Computed values

MoTaC₂ in P4/mmm / MS-B86bl (remark: doubtful) / energy of mixing from TaC and MoC in the Fm-3m structure: -1.164 meV/atom